pristine anatase TiO2(101), F atom (bonded to Ti of the surface) of reacted SiF4 (split into F3Si (on O and Ti) and F (on Ti)), surface coverage 0.86 nm⁻² by HSE06 ΔSCF on r²SCAN+rVV10 geometries (remark: its lab check passed, but had no case like this; other products may be lower) => binding energy Eb of the fluorine 1s level with respect to the vacuum level of the surface without adsorbates (calibrated to one measured line) 689.36 eV
clean m-HfO2(-111), F atom (in F4W; bonded to W; F-W 1.84 Å) of the adsorbed product of the step WF5* → WF4* + F* (earlier: WF6 dissociates at its bond to F), surface coverage 0.76 nm⁻² by r²SCAN ΔSCF on r²SCAN+rVV10 geometries (remark: its lab check passed, but had no case like this; the product may have lower forms) => binding energy Eb of the fluorine 1s level with respect to the vacuum level of the surface without adsorbates (calibrated to one measured line) 691.09 eV
pristine wurtzite ZnO(10-10), F atom (bonded to 2 Zn of the surface) of the adsorbed product of the step WF5* → WF4* + F* (earlier: WF6 dissociates at its bond to F), surface coverage 0.75 nm⁻² by HSE06 ΔSCF on r²SCAN+rVV10 geometries (remark: its lab check passed, but had no case like this; the product may have lower forms) => binding energy Eb of the fluorine 1s level with respect to the vacuum level of the surface without adsorbates (calibrated to one measured line) 688.80 eV
bare Ta(110), F atom (bonded to 3 Ta of the surface; one of 5 alike) of reacted SF6 (split into FS (on Ta) and 5 × F (on Ta)), coverage 0.81 per nm² by PBEsol ΔSCF on r²SCAN+rVV10 geometries (remark: its lab check passed, but had no case like this; other products may be lower) => binding energy of the F 1s photoemission line (zero at the Fermi level, calibrated using one measured line) 685.56 eV
bare (0001) face of beta-Si3N4, F atom (in F2S; bonded to S; F-S 1.54 Å) of reacted SF6 (split into F2S (on N) and 4 × F (on Si)), surface coverage 0.67 nm⁻² by PBEsol ΔSCF on r²SCAN+rVV10 geometries (remark: its lab check passed, but had no case like this; the surface is metastable, as it has a lower form; other products may be lower) => binding energy Eb of the fluorine 1s level with respect to the vacuum level of the surface without adsorbates (calibrated to one measured line) 693.54 eV
bare GaN(10-10), F atom (in F3S; bonded to S; F-S 1.67 Å) of reacted SF6 (split into F3S (on N), F (on N) and 2 × F (on Ga)), coverage 1.01 per nm² by PBEsol ΔSCF on r²SCAN+rVV10 geometries (remark: its lab check passed, but had no case like this; other products may be lower) => binding energy Eb of the fluorine 1s level with respect to the vacuum level of the surface without adsorbates (calibrated to one measured line) 689.82 eV
(100)-oriented Si0.5Ge0.5 with a bare surface (tilted dimers, p(2×2) superstructure), F atom (bonded to Si of the surface) of reacted BF3 (split into BF2 (on Ge) and F (on Si)), surface coverage 0.82 nm⁻² by PBEsol ΔSCF on r²SCAN+rVV10 geometries (remark: its lab check passed, but had no case like this; one random arrangement of the alloy; other products may be lower) => binding energy Eb of the fluorine 1s level with respect to the vacuum level of the surface without adsorbates (calibrated to one measured line) 690.28 eV
all-amorphous Al2O3-on-InGaZnO4 stack, added F atom (bonded to 3 Al at 1.92 to 2.08 Å; 1.3 Å into the amorphous Al2O3 from the interface) at W on Ga's site with added F (charge +2; at the interface) in a stack by HSE06 ΔSCF (remark: atoms' shifts narrowly missed their lab check; one small model of the interface; includes a wider rearrangement of the stack; atoms move off their sites) => core-level F 1s binding energy (on a scale that puts the mean O 1s line of the amorphous Al2O3 at 531 eV, calibrated to one measured line of each element) 686.66 eV
C-type (bixbyite) In2O3(111) without adsorbates, F atom (bonded to 2 In of the surface) of reacted HF (split into F (on In) and H (on O)), surface coverage 0.56 nm⁻² by r²SCAN ΔSCF on r²SCAN+rVV10 geometries (remark: its lab check passed, but had no case like this; other products may be lower) => binding energy Eb of the fluorine 1s level with respect to the vacuum level of the surface without adsorbates (calibrated to one measured line) 688.73 eV
hydroxyl-terminated hexagonal La2O3(0001) with a surface OH density of 10.0 nm⁻², F atom (in F5W; bonded to W; F-W 1.87 Å) of the adsorbed product of the step O-H* + WF6 → O-WF5* + HF, surface coverage 0.83 nm⁻² by PBEsol ΔSCF on r²SCAN+rVV10 geometries (remark: its lab check passed, but had no case like this; one of several forms of this termination; the surface is metastable, as it has a lower form; the product may have lower forms; a little less sure, as it converged slowly) => binding energy Eb of the fluorine 1s level with respect to the vacuum level of the surface without adsorbates (calibrated to one measured line) 688.40 eV
hydroxylated monoclinic ZrO2(-111), with 4.5 bridging OH per nm², F atom (bonded to W, and to Zr of the surface; one of 3 alike) of intact adsorbed WF6, coverage 0.75 per nm² by HSE06 ΔSCF on r²SCAN+rVV10 geometries (remark: its lab check passed, but had no case like this; a bond of the surface opens) => binding energy Eb of the fluorine 1s level with respect to the vacuum level of the surface without adsorbates (calibrated to one measured line) 689.76 eV
C-type (bixbyite) Y2O3(111) without adsorbates, F atom (in F5Mo; bonded to Mo, and to Y of the surface) of reacted MoF6 (split into F5Mo (on O and Y) and F (on Y)), surface coverage 0.52 nm⁻² by HSE06 ΔSCF on r²SCAN+rVV10 geometries (remark: its lab check passed, but had no case like this; other products may be lower; less sure, as electrons probably drifted into a level that the hole pulls down) => binding energy Eb of the fluorine 1s level with respect to the vacuum level of the surface without adsorbates (calibrated to one measured line) 690.45 eV
amorphous Al2O3 with 7.2 F per nm², F atom (bonded to 2 Al of the surface; F-surface Al 1.90 to 1.91 Å) of reacted F2 (split into 2 × F (on Al)), coverage 0.90 per nm² by PBEsol ΔSCF on r²SCAN+rVV10 geometries (remark: its lab check passed, but had no case like this; one small patch, and a learned potential made the glass; the surface is metastable, as it has a lower form; other products may be lower) => binding energy Eb of the fluorine 1s level with respect to the vacuum level of the surface without adsorbates (calibrated to one measured line) 691.62 eV
silanol-terminated SiO2 (α-cristobalite, (101) face) with 4.9 single ≡Si–OH sites per nm², F atom (in a molecule with no bond to the surface; bonded to I; F-I 1.83 Å) of intact adsorbed IF5, surface coverage 0.61 nm⁻² by HSE06 ΔSCF on r²SCAN+rVV10 geometries (remark: its lab check passed, but had no case like this; less sure, as electrons probably drifted into a level that the hole pulls down) => binding energy Eb of the fluorine 1s level with respect to the vacuum level of the surface without adsorbates (calibrated to one measured line) 692.75 eV
Ge(100)-2×1 surface saturated with H–Ge–Ge–OH dimers, all oriented the same way within a row, F atom (in ClF, which has no bond to the surface; bonded to Cl; accepting an H bond from O) of reacted ClF3 (split into ClF (with no bond to the surface) and 2 × F (on Ge)), surface coverage 0.78 nm⁻² by r²SCAN ΔSCF on r²SCAN+rVV10 geometries (remark: other products may be lower; less sure, as electrons probably drifted into a level that the hole pulls down; a charge-transfer final state, so the main line may lie higher) => binding energy Eb of the fluorine 1s level with respect to the vacuum level of the surface without adsorbates (calibrated to one measured line) 689.55 eV
bare Al(111), F atom (in C4F4; bonded to C; one of 4 alike) of reacted hexafluorobutadiene (split into 2 × F (on Al) and C4F4 (on Al)), coverage 0.91 per nm² by r²SCAN ΔSCF on r²SCAN+rVV10 geometries (remark: its lab check passed, but had no case like this; other products may be lower) => binding energy of the F 1s photoemission line (zero at the Fermi level, calibrated using one measured line) 685.38 eV
adsorbate-free W(110), F atom (bonded to C, and to W of the surface; one of 3 alike) of intact adsorbed hexafluorobutadiene, surface coverage 0.88 nm⁻² by r²SCAN ΔSCF on r²SCAN+rVV10 geometries (remark: its lab check passed, but had no case like this; at best metastable, as a reacted form is lower) => binding energy of the F 1s photoemission line (zero at the Fermi level, calibrated using one measured line) 685.51 eV
Si4O5N2 on Si(001), added F atom (bonded to 1 Si at 1.58 Å; 3.9 Å into the amorphous Si4O5N2 from the interface) at an O vacancy with added F (charge 0; spin moment 1 μB; 2.1 Å into the amorphous Si4O5N2 from the interface) in a stack by PBEsol ΔSCF on HSE06 geometries (remark: atoms' shifts narrowly missed their lab check; one small model of the interface; the mean of any spin-split line) => F 1s peak position in binding energy (zero at the Si VBM, one-point experimental calibration) 686.35 eV
bare Ir(111), F atom (bonded to Ir of the surface) of the adsorbed product of the step WF6 → WF5* + F*, coverage 0.98 per nm² by PBEsol ΔSCF on r²SCAN+rVV10 geometries (remark: its lab check passed, but had no case like this; the product may have lower forms) => binding energy of the F 1s photoemission line (zero at the Fermi level, calibrated using one measured line) 681.94 eV
AlN(0001) with 0.75 F per top-layer Al atom, surface F atom (bonded to Al; 0.1 Å below the adsorbate-free surface's top heavy atom; F-Al 1.68 Å) beside intact adsorbed HCl, surface coverage 1.00 nm⁻² by PBEsol ΔSCF on r²SCAN+rVV10 geometries (remark: its lab check passed, but had no case like this; the slab has an unscreened polarization field; the slab's own field lowers the top's lines by roughly 0.55 eV against the substrate's; at best metastable, as a reacted form is lower; a bond of the surface opens) => binding energy Eb of the fluorine 1s level with respect to the vacuum level of the surface without adsorbates (calibrated to one measured line) 690.79 eV
Al2O3 on the cation-terminated In0.5Ga0.5As(001) surface, added F atom (bonded to 1 Ga at 1.79 Å; 0.5 Å into the amorphous Al2O3 from the interface) at a Ga dangling bond (backed by two As and one O) with added F (charge 0; 0.1 Å into the In0.5Ga0.5As from the interface) in a stack by r²SCAN ΔSCF on HSE06 geometries (remark: atoms' shifts narrowly missed their lab check; one small model of the interface; the alloy is an ordered stand-in) => fluorine 1s core-electron binding energy (ref. In0.5Ga0.5As VBM, single-line experimental calibration) 683.49 eV
TiN(100) (clean surface), F atom (bonded to Ta) of intact adsorbed TaF5, surface coverage 0.86 nm⁻² by r²SCAN ΔSCF on r²SCAN+rVV10 geometries (remark: its lab check passed, but had no case like this) => binding energy of the F 1s photoemission line (zero at the Fermi level, calibrated using one measured line) 684.91 eV
MgO(100) (clean surface), F atom (bonded to 3 Mg of the surface) of reacted XeF2 (split into Xe (with no bond to the surface) and 2 × F (on Mg)), surface coverage 0.71 nm⁻² by r²SCAN ΔSCF on r²SCAN+rVV10 geometries (remark: its lab check passed, but had no case like this; other products may be lower) => binding energy Eb of the fluorine 1s level with respect to the vacuum level of the surface without adsorbates (calibrated to one measured line) 689.44 eV
amorphous InGaZnO4 with an amorphous SiO2 overlayer (model #2), added F atom (bonded to 1 Si at 1.64 Å and 1 In at 2.30 Å with an angle of 130°; 0.5 Å into the amorphous SiO2 from the interface) at an O vacancy with added F (charge +1; 0.5 Å into the amorphous SiO2 from the interface) in a stack by r²SCAN ΔSCF on HSE06 geometries (remark: atoms' shifts narrowly missed their lab check; one small model of the interface; includes a wider rearrangement of the stack) => F 1s core-level binding energy referenced to the a-InGaZnO4 VBM (calibrated against one experimental line) 686.25 eV
amorphous Al2O3 between TaN(001) electrodes with 4.8 more O per nm², added F atom (bonded to 1 Al at 1.91 Å and 1 Ta at 2.21 Å with an angle of 173°; 2.1 Å into the amorphous Al2O3 from the electrode's outer plane) at F on O's site (2.1 Å into the amorphous Al2O3 from the electrode's outer plane) in a stack by LAK ΔSCF on r²SCAN geometries (remark: atoms' shifts narrowly missed their lab check; one small model of the interface; the stack has a lower, rebuilt form; the oxide's binding energies are probably too high) => F 1s CEBE (zero at EF, scale calibrated to one measured line) 686.54 eV
all-amorphous HfO2-on-In2O3 stack, added F atom (bonded to 2 In at 2.34 to 2.37 Å with an angle of 115°; 6.6 Å into the amorphous In2O3 from the interface) at an O vacancy with added 2 F (charge 0; 5.5 Å into the amorphous In2O3 from the interface) in a stack by PBEsol ΔSCF on HSE06 geometries (remark: atoms' shifts narrowly missed their lab check; one small model of the interface; includes a wider rearrangement of the stack) => F 1s core-level binding energy referenced to the a-In2O3 VBM (calibrated against one experimental line) 682.89 eV